compound; space group; functional; net magnetic moment [μB/atom]
HfZrSe3; C2/m; r²SCAN; 0.00